formula; symmetry; theory; result
HgMgSe2; Pmn2_1, #31; r²SCAN and r²SCAN+rVV10; "index of refraction for a-polarized light 2.674; refractive index n_b (E ∥ b) 2.558; index of refraction for c-polarized light 2.545"
PdYbH3; Pm-3m, #221; DFT (r2SCAN); "one-dimensional rms displacement of Yb atoms at 0 K 0.036 angstrom; one-dimensional rms displacement of Pd atoms at 0 K 0.039 angstrom; one-dimensional rms displacement of H atoms at 0 K 0.154 angstrom"
indium phosphate; Pnma, #62; DFT (r2SCAN); ΔH_f -2.25 eV atom⁻¹
KMoP2O7; P21/c; hybrid DFT (HSE06); "optical dielectric constant 2.70; n 1.64; Δn 0.037; optical reflectivity at photon energies below E_g 0.059; optical polarizability 13.4 Å³ per formula unit"